Au4Pd3Sc2 (C2/m)
functional: DFT (r2SCAN)
DOS(EF): 0.47 per eV per atom

IrTi3O (Cmcm)
functional: DFT (r2SCAN)
DOS(EF): 0.66 per eV per atom